First-principles data

r²SCAN+U, scaled to measurement predicts that orthorhombic CaZrO3 in Pnma has an energy of Mn²⁺'s emission from r2SCAN+U of 2.02 eV.

r2SCAN predicts that TaZn2Al in P4/mmm, No. 123 has a net moment of 0.00 μB per atom.